Calculated properties

harmonic transition-state theory on r²SCAN+rVV10//rev-vdW-DF2 gives the dissociation of adsorbed H<sub>2</sub> into 2 adsorbed H atoms on Ru(0001) at an EtCp coverage of 1.3 nm⁻² (in-plane cell area 1.59 nm²) (remark: the same calculation in rev-vdW-DF2 missed its lab check on clean surfaces' barriers) a log10 of the reverse reaction rate per site in s⁻¹ at unit coverages and 300 °C of 7.2 and a log10 of the unblocked reaction probability per gas-surface encounter at 300 °C (no blocking by the layer) of 0.0.
r2SCAN meta-GGA gives a Ga atom (bonded to 4 O; 2.76 Å from the defect) at an O vacancy holding one H (charge -1; as H on metal; the missing O was bonded to 3 Ga; nearest metals Ga at 1.7 Å, Ga at 1.9 Å, Ga at 2.3 Å, Ga at 3.4 Å and Ga at 3.6 Å) in amorphous Ga2O3 (remark: such values missed their lab check; a learned potential made the glass; metals trap two of the electrons, and in HSE06 such forms are almost never as stable as charge +1) a ⁷¹Ga quadrupolar coupling constant C_Q of 20.5 MHz and an EFG asymmetry parameter η of 0.54.
rev-vdW-DF2 gives Si-terminated CoSi<sub>2</sub>(111) with H at the transition state for inward diffusion (θ_H = 2.0 atoms/nm², between the lowest energy minima in the depth ranges 0–2.58 Å and 2.58–5.16 Å) a H vibrational frequency (lower of two transverse modes, frozen lattice) of 306 cm⁻¹ and a H vibrational frequency (higher of two transverse modes, frozen lattice) of 1753 cm⁻¹.
scalar-relativistic CCSD(T) gives an isolated system of one neutral carbon atom and one neutral phosphorus atom (lowest-energy electronic solution found, vs. two non-interacting atoms) (remark: not checked against measurements) an energy relative to the separated atoms at R = 0.7 Å of 96.68 eV, an energy relative to the separated atoms at R = 0.8 Å of 61.97 eV, an energy relative to the separated atoms at R = 0.9 Å of 36.55 eV, an energy relative to the separated atoms at R = 1 Å of 19.24 eV, an energy relative to the separated atoms at R = 1.1 Å of 8.165 eV and an energy relative to the separated atoms at R = 1.2 Å of 1.467 eV.
HSE06 hybrid DFT gives Si-site vanadium in β-Si<sub>3</sub>N<sub>4</sub> (P6<sub>3</sub>/m) (minimum-energy configuration at every charge state) (remark: the supercell may bias an open shell's anisotropy; not checked against measurements) a dE_f/dε_∥ ((001) biaxial strain, tension positive, charge state -1, E<sub>F</sub> = E<sub>VBM</sub>) of -167 meV/%, a lowest slope of formation energy vs. tensile strain among defect orientations, uniaxial stress along [100], charge -1, Fermi level at the valence band maximum of -94 meV/% and a maximum strain derivative of the defect formation energy over orientations, uniaxial tension along [100], charge state -1, Fermi level at the VBM of -17 meV/%.
PBE0-D4//rev-vdW-DF2 predicts that the sublimation Al2(C6H9F3NO)2(Me)4(s) → Al2(C6H9F3NO)2(Me)4(g) (C6H9F3NO has SMILES CC(C)(C)N=C([O-])C(F)(F)F) (molecular crystal, P21/c, Z = 2 (primitive cell), ordered model of the disordered structure) (remark: the same calculation in rev-vdW-DF2 missed its lab check on differences between like compounds) has a static-lattice sublimation energy of 101.6 kJ mol⁻¹, a subl. enthalpy (298 K, ΔE<sub>static</sub> − 2RT approximation) of 96.6 kJ mol⁻¹ and a static sublimation energy (D4 dispersion term only) of 121.7 kJ mol⁻¹.
DD-r²SCAN gives Ga-site Sb (Sb<sub>Ga</sub>) in InGaZnO<sub>4</sub> (P2/m) (ordered-cation model, N↑ − N↓ equivalent to 0 μB at q = +2 and 1 μB at q = +1) (remark: one charge is never the lowest (negative U); such barriers missed their lab check, and real ones can be far lower) a hole capture barrier E<sub>b</sub> (classical, CCD, initial charge state q = +1) of 0.60 eV.
harmonic transition-state theory on r²SCAN+rVV10//rev-vdW-DF2 predicts that cyclo[C(CH<sub>3</sub>)CH<sub>2</sub>CH<sub>2</sub>CH<sub>2</sub>CH]_ads → cyclo[C(CH<sub>3</sub>)CH<sub>2</sub>CH<sub>2</sub>CHCH]_ads + H_ads at the platinum (111) surface (remark: the same calculation in rev-vdW-DF2 missed its lab check on barriers) has a log10 k<sub>fwd</sub> (s⁻¹) at 200 °C of 7.6, a log10 k<sub>fwd</sub> (s⁻¹) at 300 °C of 8.6, a log10 k<sub>fwd</sub> (s⁻¹) at 400 °C of 9.3, a log10 of the reverse reaction rate per site in s⁻¹ at unit coverages and 300 °C of 3.9 and a log10 of the reaction probability per gas-surface collision at 300 °C of 0.0.
LAK on r²SCAN geometries gives an O atom (neighbours In at 2.13 Å (which has 4 O), In at 2.28 Å (6 O), In at 2.31 Å (6 O), In at 2.35 Å (5 O); 2.76 Å from the defect) at an O vacancy (charge +1; the missing O was bonded to 2 In and 2 Zn; nearest metals Zn at 2.0 Å, In at 2.1 Å, In at 2.3 Å, Zn at 2.4 Å and In at 3.2 Å) in amorphous In-Ga-Zn-O (In:Ga:Zn = 1:1:2) (remark: not checked against measurements; a learned potential made the glass; this form is never the stable one in HSE06) a one-third of the trace of the ¹⁷O hyperfine tensor of -56.8 MHz, a ¹⁷O hyperfine principal value (smallest in magnitude) of -47.9 MHz, a principal ¹⁷O hyperfine coupling constant of intermediate magnitude of -48.1 MHz and a principal ¹⁷O HFCC (largest in magnitude) of -74.4 MHz.
scalar-relativistic CCSD(T) predicts that an isolated pair of neutral Li and Ca atoms (lowest electronic state found, relative to the separate atoms) (remark: not checked against measurements) has an energy relative to the separated atoms at R = 2.2 Å of 1.390 eV, an energy relative to the separated atoms at R = 2.4 Å of 0.758 eV, an energy relative to the separated atoms at R = 2.6 Å of 0.286 eV, an energy relative to the separated atoms at R = 2.8 Å of -0.004 eV and an energy relative to the separated atoms at R = 3 Å of -0.162 eV.
transition-state theory on RPBE//r²SCAN+rVV10 gives the reaction PH3(g) → PH2* + H* (dissociative adsorption) at the two atoms of one dimer (bare Si and bare Si) on otherwise Br-covered Si(001)-2×1 (2.36 nm² cell) (remark: r2SCAN+rVV10 missed its lab check on barriers) a log k (base 10, s⁻¹) referenced to the adsorbed state, T = 1000 °C of 10.5.
PBEsol at r²SCAN's lattice predicts that the C–vacancy complex (C<sub>Al</sub>–Vac<sub>Al</sub>) in corundum (Al<sub>2</sub>O<sub>3</sub>) (charge -2, C3 symmetry, local vibrational mode: the highest of 2, 2-fold degenerate) (remark: its lab check passed, but had no case like this) has a harmonic wavenumber ν̃ of 1471 cm⁻¹.
rev-vdW-DF2 on r²SCAN+rVV10 geometries predicts that one chromium atom on an unsupported 1T-phase HfS<sub>2</sub> monolayer with one sulfur vacancy on the upper side (remark: the same calculation in r2SCAN+rVV10 missed its lab check) has a maximum binding energy over all sites, relative to the free atom (positive = bound) of 2.45 eV, a relative energy of the permeation transition state (reference: isolated atom) of -0.59 eV, an energy at the global minimum site vs. adatom on the pristine sheet of 0.20 eV and an energy at the top of the pass-through path measured from the adatom state on the pristine monolayer of 2.07 eV.
harmonic transition-state theory on rev-vdW-DF2 gives the reaction SiHCH2CHCH2* → SiCH2CHCH2* + H* on Si-terminated NiSi2(111) (remark: this method missed its lab check on barriers) a log10 k<sub>fwd</sub> (s⁻¹) at 200 °C of 5.7, a log10 k<sub>fwd</sub> (s⁻¹) at 300 °C of 7.0, a log10 k<sub>fwd</sub> (s⁻¹) at 400 °C of 7.9 and a log10 of the reverse reaction rate per site in s⁻¹ at unit coverages and 300 °C of 8.2.
transition-state theory with Eckart tunneling on PBE0-D3(BJ)//ωB97X-D3(BJ) predicts that the protonolysis reaction NbBr<sub>5</sub>(g) + HI(g) → NbBr<sub>4</sub>I(g) + HBr(g) (remark: the same calculation in ωB97M-V missed its lab check on rates) has a log10(k<sub>∞</sub>/cm³ molecule⁻¹ s⁻¹) at 100 °C of -15.1, a log10(k<sub>∞</sub>/cm³ molecule⁻¹ s⁻¹) at 200 °C of -14.8, a log10(k<sub>∞</sub>/cm³ molecule⁻¹ s⁻¹) at 300 °C of -14.5 and a log10(k<sub>∞</sub>/cm³ molecule⁻¹ s⁻¹) at 400 °C of -14.3.
DFT (PBEsol) gives Ca<sub>5</sub>Ir (Pnma) (r2SCAN-relaxed structure, c < a < b) a ballistic conductance per unit area across the (111) plane of 0.238 ×10¹⁵ S/m².
transition-state theory on rev-vdW-DF2//r²SCAN+rVV10 gives the reaction O-H* + Ru(EtCp)2 → O-Ru(EtCp)* + EtCpH (Ru(EtCp)2 = bis(ethylcyclopentadienyl)ruthenium) at a full inhibitor layer of acetic acid (bound by AcOH + OH* → C2H3O2* + H2O; 5.7 per nm²), less one molecule per cell, on wurtzite CoO(0001) with 5.7 bridging OH per nm² (a model of cobalt's native oxide) (1.40 nm² cell, gas at 10 Pa) (remark: not checked against measurements; from a constrained structure, not a true saddle; this method nearly closes the oxide's gap; with estimated vibrations) a log₁₀ of the net reaction rate per surface site (s⁻¹) at 150 °C, side reactions ignored of -33.8, a log₁₀ of the net reaction rate per surface site (s⁻¹) at 250 °C, side reactions ignored of -27.5 and a log₁₀ of the net reaction rate per surface site (s⁻¹) at 350 °C, side reactions ignored of -23.2.
HSE06 on r²SCAN geometries gives an O atom (bonded to 1 In and 2 Ga; 3.01 Å from the defect) at an O vacancy holding one H (charge +1; as H on metal; the missing O was bonded to 2 In and 1 Ga; nearest metals Ga at 1.8 Å, In at 2.6 Å, In at 2.6 Å, Ga at 2.9 Å and In at 3.6 Å) in amorphous In-Ga-O with In:Ga = 3:1 (remark: such values missed their lab check; a learned potential made the glass) a ¹⁷O C_Q of 5.37 MHz.
HSE06 hybrid DFT predicts that monoclinic P21/c-phase ZrO<sub>2</sub> containing Si on 6.25% of the cation sites, with the dopants filling one cation plane and then the adjacent one, normal to the polar phase's c axis (Zr<sub>30</sub>Si<sub>2</sub>O<sub>64</sub> supercell, cell shape and volume relaxed to zero stress) has a mean static relative permittivity at constant strain of 18.6, a lowest principal static κ at fixed strain of 16.0, an intermediate principal static dielectric constant (strain-clamped) of 18.6 and a largest eigenvalue of the static dielectric tensor at fixed strain of 21.2.
scalar-relativistic r²SCAN predicts that an isolated system of one neutral zinc atom and one neutral platinum atom (lowest state found, head-on (180° c.m. scattering), c.m. energies) (remark: not checked against measurements) has a r<sub>min</sub>(E = 300 eV) of 0.887 Å, a r<sub>min</sub>(E = 1000 eV) of 0.663 Å and a r<sub>min</sub>(E = 3000 eV) of 0.4898 Å.
RPBE//rev-vdW-DF2 predicts that the dissociation step CH<sub>3</sub>NC(CH<sub>3</sub>)(O)NCH<sub>3</sub>(ad) → MeC(NMe)2(ad) + O(ad) on Ir(111) (Me-amd: N,N'-dimethylacetamidinate) (remark: not checked against measurements) has a surface reaction energy ΔE, each adsorbate in its own cell of -0.99 eV.
r2SCAN meta-GGA gives an O atom (of a hydroxyl; neighbours Ga at 2.09 Å (which has 5 O), In at 2.22 Å (6 O), Ga at 2.30 Å (5 O); H at 0.978 Å; 0.98 Å from the defect) at interstitial H (charge -1; as a hydroxyl; nearest metals Ga at 2.5 Å, In at 2.6 Å, Ga at 2.6 Å, In at 2.8 Å and Ga at 2.9 Å) in amorphous In-Ga oxide (In:Ga = 1:2) (remark: such values missed their lab check; a learned potential made the glass; metals trap two of the electrons, and in HSE06 such forms are almost never as stable as charge +1; includes a lasting rearrangement of the glass) a ¹⁷O C_Q of -4.69 MHz and an EFG asymmetry parameter η of 0.74.
PBEsol on r²SCAN+rVV10 geometries predicts that W substituting for Ti at the 180° domain wall on (100) in tetragonal PbTiO<sub>3</sub> (a and b locked to those of SrTiO<sub>3</sub>, defect with q = +2 at (0.5, 0.5, 0.5) (non-polar parent cell, fractional), A<sub>wall</sub> = 65 Å² per defect) (remark: not checked against measurements; uncorrected for its images' field, which can attract the wall) has a defect-to-DW binding energy (positive means attraction) of 0.034 eV and an absolute energy difference between the two domains of 0.001 eV.
r²SCAN with spin–orbit coupling + Boltzmann transport with a constant mean free path gives Ca<sub>3</sub>Au<sub>4</sub> (R-3) (after r2SCAN structural relaxation) (remark: the same calculation in r2SCAN missed its lab check) an apparent charge-carrier density from the modulus of the mean Hall constant at 295 K of 3.37 ×10²² cm⁻³ and a Hall mobility per nm of mean free path at 295 K of 0.693 cm²/(V s).